compound & space group & system & functional & result \\
\hline
SnSeO5 & Pnma, No. 62 & - & MACE-MPA-0 (machine-learned potential) & minimum optical phonon frequency ω_min at the Γ point (imaginary modes negative) -118.4 1/cm \\
W3TaS7Se & P3m1, No. 156 & biaxially strained by -1.5% in the (0001) plane & PBE+D3(BJ) & mean atomic volume 17.6 A^3/atom \\
In3AlB2N6 & Cm & - & DFT-LDA & theoretical band gap 0.78 eV \\
ordered HgS0.5Se0.25Te0.25 & P3m1, No. 156 & biaxially strained by -2% in the (11-20) plane & DFT (PBE) & ε⊥ (normal to the (11-20) plane) 2.315 % \\